{"formula": "Li2AgPtF8", "sg": "Cmmm", "xc": "r2SCAN", "volume per atom [A^3/atom]": 12.0}
{"formula": "KV4O10", "sg": "Cmcm", "xc": "r2SCAN+U", "G-modulus [GPa]": 32.2, "Young's modulus E [GPa]": 83.7, "Poisson ratio (ν)": 0.30, "crystallographic density D_x [g/cm3]": 3.36, "B [GPa]": 51.4, "universal anisotropic index": 2.9}
{"formula": "orthorhombic intermetallic Sr₃MgGa", "sg": "Cmcm, orthorhombic", "xc": "r2SCAN", "remark": "metallic, and in good metals electrons carry most of the heat", "B/G": 1.43, "longitudinal speed of sound [km s⁻¹]": 3.52, "transverse wave speed c_T [km s⁻¹]": 2.12, "v_m [km s⁻¹]": 2.34, "Debye temperature [K]": 210, "κ_ph,min [W/(m·K)]": 0.39}
{"formula": "orthorhombic intermetallic Sr₂Pt₉Al₁₆", "sg": "Immm, orthorhombic", "xc": "r2SCAN", "spectral reflectance R(λ) at 450 nm [%]": 41, "spectral reflectance R(λ) at 550 nm [%]": 52, "spectral reflectance R(λ) at 633 nm [%]": 61, "spectral reflectance R(λ) at 650 nm [%]": 63}
{"formula": "Ba2Mg4InGe3", "sg": "P-4m2", "xc": "r2SCAN", "volume per atom [A^3/atom]": 25.7}
{"formula": "orthorhombic cerium cobalt oxide CeCoO₃", "sg": "Cmcm, orthorhombic", "xc": "HSE06", "size of the largest magnetic moment inside any cobalt atomic sphere [μ_B]": 2.58}
{"formula": "monoclinic InSnBF₆", "sg": "C2, monoclinic", "xc": "r2SCAN+rVV10 shifted to the HSE06 gap", "threshold energy for direct absorption of 1 per micrometer [eV]": 4.34, "computed onset–gap separation (E_onset − E_gap) [eV]": 0.61, "threshold energy for direct absorption of 10 per micrometer [eV]": 4.41, "α_dir(589 nm) [per μm]": 0.00, "maximum theoretical PV efficiency for a 0.5-micrometer-thick absorber (direct absorption only) [%]": 0.0}
{"formula": "CaErO(BO3)", "sg": "Pnma", "xc": "r2SCAN", "volume per atom [A^3/atom]": 12.5}